compound & system & functional & remark & isotropic ¹³C hyperfine coupling a [MHz] & axial ¹³C hyperfine coupling b (A∥ = a + 2b) [MHz] \\
\hline
4H-SiC & Al$_{Si}$-Al$_{Si}$, 4H polytype, charge -1, spin 1/2, on the hexagonal site of Si and the hexagonal site of Si, about Cs symmetry, nucleus: C with 4 Si at 1.87 to 1.89 Å, 2.99 Å from the atom with the most spin, mean of 2 alike & r2SCAN on HSE06 geometries & in a test radical the isotropic part was over 25% off the all-electron value & 3.20 & 2.68 \\